Li5RhZn2 (Pbam) was studied in r2SCAN meta-GGA, where its energy of formation equals -0.18 eV/atom.
Al<sub>4</sub>CON<sub>2</sub> (I-42m, tetragonal) was studied in r2SCAN+rVV10, where its theoretical band gap equals 2.43 eV.
Within r2SCAN+D3, Cd<sub>3</sub>BeTe<sub>4</sub> (110) (I-42m, tetragonal) is found to have a semilocal ionisation energy of 5.49 eV and a semilocal electron affinity of 3.76 eV.
Within r2SCAN+rVV10, CuIn<sub>3</sub>Al<sub>8</sub>Sb<sub>12</sub> (101) (P1, triclinic) is found to have a surface energy of 0.67 J/m2.
Within r2SCAN meta-GGA, Nb<sub>21</sub>S<sub>8</sub> (I4/m, tetragonal) is found to have a density of 7.67 g/cm³, an energy above competing phases of 7 meV/atom, a cohesive energy of 6.14 eV/atom and a states at Fermi level of 0.57 per eV per atom.
Within r2SCAN meta-GGA, Sr2AuGe2 (C2/m) is found to have a net moment of 0.00 μB/atom.
CaV<sub>4</sub>O<sub>9</sub> (P4/n, tetragonal) was studied in r2SCAN meta-GGA, where its density equals 3.74 g/cm³, its energy above competing phases equals 20 meV/atom and its cohesive energy equals 6.09 eV/atom.
The (210) surface of LiSc2Os (Fm-3m) was studied in r2SCAN+rVV10, where its work function equals 3.29 eV.